Within r2SCAN+U, WK3F8 [Cmc21] is found to have an average volume per atom of 15.3 Å³/atom.

ZnZr2Mg [P4mm] was studied in r2SCAN, where its bare intraband plasma frequency ħω_p equals 3.75 eV, its lowest unscreened intraband plasma energy over electric-field directions equals 2.63 eV, its ħω of the lowest plasmon equals 14.74 eV, its −ε1/ε2 at 633 nm equals 0.08, its fraction of incident sunlight absorbed by an opaque specimen equals 39 % and its visible light transmittance of a 10 nm film equals 21 %.

AuPt3Hf2 [P4mm] was studied in r2SCAN, where its Fermi-level density of states equals 0.27 per eV per atom.

Co2FeTa [P4/mmm] was studied in r2SCAN, where its Fermi-level DOS projected onto Ta 5d orbitals (per eV per Ta atom) equals 0.21, its Fermi-level DOS projected onto Fe 3d orbitals (per eV per Fe atom) equals 0.82 and its Fermi-level DOS projected onto Co 3d orbitals (per eV per Co atom) equals 0.62.

Ga5As3S3 [Pmm2] was studied in r2SCAN shifted to the HSE06 gap, where its theoretical excess of the optical onset over the energy gap equals 0.34 eV, its photon energy hν at the 10 per micron onset of direct absorption equals 3.00 eV, its α_direct at λ = 589 nm equals 1.2 per μm and its ideal solar conversion efficiency of a 0.5 micron thick PV cell without phonon-assisted absorption equals 20.7 %.

Within r2SCAN, AuNi4La [F-43m] is found to have a theoretical band gap Eg of 0.00 eV.

Within r2SCAN+rVV10 shifted to the HSE06 gap, Cs2FeAlSe4 [C2] is found to have a theoretical excess of the optical onset over the energy gap of 0.10 eV, a photon energy hν at the 10 per micron onset of direct absorption of 2.69 eV, an α_direct at λ = 589 nm of 0.00 per μm and an ideal solar conversion efficiency of a 0.5 micron thick PV cell without phonon-assisted absorption of 11.4 %.

Eu6PoO12 [R-3] was studied in r2SCAN, where its electron DOS effective mass equals 3.5 m₀, its conduction band effective density of states Nc at 300 K equals 1.6e+20 per cm³, its energy separation to the next conduction band of the same spin equals 0.08 eV, its ΔE from CBM to opposite-spin CBM equals 0.67 eV, its hole effective mass mh* equals 5.1 m₀ and its DOS effective mass m*_DOS (holes) equals 5.2 m₀.